First-principles data

| formula | case | functional | remark | O 1s BE shift (initial state only) vs. mean O BE of the defect-free film [eV] | initial-state ΔBE(O 1s) vs. the same atom without the defect [eV] |
|---|---|---|---|---|---|
| amorphous InGaZnO4 of low density (5.24 g/cm³) | O atom (bonded to 2 In and 1 Ga; to 1 In, 1 Ga and 1 Zn without the defect; 3.77 Å from the defect) at interstitial H (charge +1; as a hydroxyl; nearest metals In at 2.6 Å, In at 2.7 Å, Ga at 3.0 Å, Ga at 3.1 Å and Zn at 3.1 Å) | r2SCAN | not checked against measurements; a learned potential made the glass; without the cell's charged background, about 0.2 eV higher per unit of positive charge; with the core hole its sign may differ | -0.13 | 0.28 |